First-principles data

PBEsol run on TaSi₃C₄ [Cm, No. 8], neutral vacant C site (site 3 of 4), 24-atom cell, from the pure elements finished: formation energy E_f = -0.70 eV
PBE+D3(BJ) run on BiSeBr [Pnma, No. 62], neutral vacant Bi site, 24-atom cell, from the pure elements finished: formation energy E_f = 2.91 eV
PBE run on TiTa₂C₃ [P3̄m1, No. 164], neutral vacant C site (next to 6 Ta), 24-atom cell, from the pure elements finished: formation energy E_f = 0.61 eV
PET-OMAD-S (machine-learned potential) run on Al₆NbTi [C2/m, No. 12], neutral vacant Al site (next to 8 Al, 1 Nb and 3 Ti), 24-atom cell, from the pure elements finished: formation energy E_f = 2.35 eV
r2SCAN+rVV10 run on TaLaBa₂O₆ [R3̄, No. 148], neutral vacant O site, 30-atom cell, from the pure elements (remark: doubtful: it includes the strain energy of another functional's geometry) finished: formation energy E_f = 6.89 eV
PET-OMat-S (machine-learned potential) run on SnPbSeTe [R3m, No. 160], neutral vacant Te site, 28-atom cell, from the pure elements finished: formation energy E_f = 1.92 eV
PBE run on Al₂W₃Ti₃C₄ [P3̄m1, No. 164], neutral vacant Ti site (6-fold site), 48-atom cell, from the pure elements finished: formation energy E_f = 5.62 eV
PBE run on Ba₃C [P3̄1m, No. 162], neutral H at an interstitial site, 24-atom cell, Ba-rich finished: formation energy E_f = -0.83 eV